DFT results

FeCl (F-43m)
functional: r²SCAN+U+rVV10
maximum local magnetic moment: 2.65 Bohr magnetons
saturation magnetisation μ_0M_s: 0.00 T
energy by which FM order is favored over the best competing order: -39 meV per magnetic atom

L12 VPd3
functional: DFT-PBE
maximum local magnetic moment: 1.57 Bohr magnetons
saturation magnetisation μ_0M_s: 0.00 T
abs((N_↑ − N_↓)/(N_↑ + N_↓)) at E_F: 0.0 %
energy by which FM order is favored over the best competing order: -28 meV per magnetic atom

Rb2AgFeF6 (Fm-3m)
functional: r²SCAN+U
maximum local magnetic moment: 4.06 Bohr magnetons
saturation magnetisation μ_0M_s: 0.00 T
energy by which FM order is favored over the best competing order: -7 meV per magnetic atom

Bi2AlCrO6 (R3)
functional: r²SCAN+U
maximum local magnetic moment: 2.41 Bohr magnetons
saturation magnetisation μ_0M_s: 0.00 T
energy by which FM order is favored over the best competing order: -1 meV per magnetic atom

Ni3O4 (C2/m)
functional: r²SCAN+U
maximum local magnetic moment: 1.68 Bohr magnetons
saturation magnetisation μ_0M_s: 0.00 T
abs((N_↑ − N_↓)/(N_↑ + N_↓)) at E_F: 100 %
energy by which FM order is favored over the best competing order: -40 meV per magnetic atom

Mn2TlSbTe (I4mm)
functional: DFT-r2SCAN
maximum local magnetic moment: 4.17 Bohr magnetons
saturation magnetisation μ_0M_s: 0.00 T
energy by which FM order is favored over the best competing order: -336 meV per magnetic atom

Ca2VO4 (P-1)
functional: r²SCAN+U
maximum local magnetic moment: 0.76 Bohr magnetons
saturation magnetisation μ_0M_s: 0.00 T
energy by which FM order is favored over the best competing order: -10 meV per magnetic atom

GdRu4Sn4Sb2 (I-42m)
functional: DFT-r2SCAN
maximum local magnetic moment: 7.07 Bohr magnetons
saturation magnetisation μ_0M_s: 0.00 T
abs((N_↑ − N_↓)/(N_↑ + N_↓)) at E_F: 0.0 %
energy by which FM order is favored over the best competing order: -1 meV per magnetic atom